HSE06 on r2SCAN+rVV10 geometries gives HfO2, orthorhombic, space group Pbcn (No. 60) (clamped to the polar phase's (011) plane at +1% biaxial strain, in its own lowest orientation) (remark: not checked against measurements) a total energy relative to the ferroelectric orthorhombic (Pca2_1) film of 72.4 meV per formula unit.